Calculated properties

| compound | space group | theory | remark | net magnetization [μ_B/atom] |
|---|---|---|---|---|
| Ca$_{3}$Mn$_{2}$O$_{7}$ | Cmc2$_{1}$ | r2SCAN+U | - | 0.0 |
| orthorhombic CeFeO$_{3}$ | - | r²SCAN | - | 0.0 |
| D03 Ni$_{3}$Sn | - | r²SCAN | - | 0.0 |
| LaMnO$_{6}$Os | P312 | r²SCAN | - | 0.0 |
| AuCsTe | Pnma | HSEsol | - | 0.0 |
| Ba$_{2}$Se$_{3}$Sn$_{2}$Te | Pc | HSE06+D3 | - | 0.0 |
| Pt$_{2}$SrY | Cmcm | PBE | - | 0.0 |
| B$_{2}$BeO$_{4}$ | P2$_{1}$/m | PBE | - | 0.0 |
| Cs$_{2}$MoO$_{4}$ | Fddd | HSE06 | - | 0.0 |
| AuNdSn | P6$_{3}$mc | PBE | 4f moments left out | 0.0 |
| Na3ScO2(N3)2 | R-3m | r²SCAN | - | 0.0 |
| F$_{6}$GaTa | R$\bar{3}$ | r2SCAN+U | - | 0.0 |